{"formula": "a free-standing (011) film of 8 cation layers cut from polar orthorhombic (Pca21) Hf0.5Zr0.5O2", "case": "polar axis c, Hf and Zr in alternate planes, with 2 × (F⁻ added on the positive face and O replaced by F on the negative face) per 37 Å² cell", "xc": "r²SCAN on r²SCAN+rVV10 geometries", "remark": "not checked against measurements; includes the effect of the field from its faces' net charge; it may have no barrier to the lower form; only metastable", "slab excess energy over the bulk crystal and isolated HF and H2O at 0 K, divided by the combined area of both faces [J/m2]": 0.673, "formation energy relative to bulk monoclinic P21/c and gas-phase HF and H2O at 0 K [meV per cation]": 251.5}